{"formula": "CdO3Sn", "sg": "R32", "xc": "PBEsol", "electron effective mass [mₑ]": 0.15}
{"formula": "CGeSi2", "sg": "I-42d", "xc": "GFN1-xTB (tight binding)", "remark": "doubtful", "electron effective mass [mₑ]": 0.33}